First-principles data

compound & space group & system & method & remark & result \\
\hline
HfMoCN & P-6, #174 & pressure: 8 GPa & LAK & - & near-Fermi-level density of states (DOS, window half-width ≈ 0.4 eV) 0.274 states/eV per atom \\
SbVS$_{4}$ & P6$_{3}$/mmc, #194 & ↑↓↑↓ spin stacking of (0001) planes & LDA & - & near-Fermi-level density of states (DOS, window half-width ≈ 0.4 eV) 0.626 states/eV per atom; maximum local spin moment 0.949 μB \\
pentaniobium trisilicide & P6$_{3}$/mcm, #193 & - & r²SCAN & doubtful: the average over energy may be far from the value at the Fermi level itself, and can even change the other way & near-Fermi-level density of states (DOS, window half-width ≈ 0.4 eV) 0.642 states/eV per atom \\
Pb$_{2}$SnNb$_{3}$O$_{9}$ & P-3m1, #164 & ε_[11-20] = +1%, uniaxial & GGA-PBEsol & - & near-Fermi-level density of states (DOS, window half-width ≈ 0.4 eV) 0.355 states/eV per atom; strain energy 0.185 meV/atom; σ$_{uniaxial}$ (tensile > 0) 0.615 GPa \\
VMoGe$_{4}$ & P2$_{1}$/m, #11 & ε_[100] = -2%, uniaxial & GGA-PBE & - & near-Fermi-level density of states (DOS, window half-width ≈ 0.4 eV) 0.460 states/eV per atom; strain energy 4.019 meV/atom; σ$_{uniaxial}$ (tensile > 0) -4.185 GPa \\
WMn$_{3}$Co$_{4}$P$_{4}$ & Pm, #6 & biaxially strained by +2.25% in the (100) plane, cell otherwise fixed & GGA-PBE & - & near-Fermi-level density of states (DOS, window half-width ≈ 0.4 eV) 0.588 states/eV per atom; spin polarization near the Fermi level -12.29 %; maximum local spin moment 3.052 μB; ⟨σ$_{∥}$⟩ (tension positive) 9.763 GPa \\
AlB3Sb4 & C2/m & - & LDA & - & near-Fermi-level density of states (DOS, window half-width ≈ 0.4 eV) 0.238 states/eV per atom \\
AuInTe$_{2}$ & P-6m2, #187 & pressure: 2 GPa & LDA & - & near-Fermi-level density of states (DOS, window half-width ≈ 0.4 eV) 0.455 states/eV per atom \\